First-principles data

Task: estimate the HISS+SOC result for tin silicide (SnSi3) (space group Cm, no. 8).
Answer: average volume per atom 23 Å^3/atom

Task: estimate the r2SCAN result for scandium gallium aluminum nitride (ScGaAl2N4) (space group Cm, no. 8) (uniaxial strain ε = -1% along [001]).
Answer: average volume per atom 12 Å^3/atom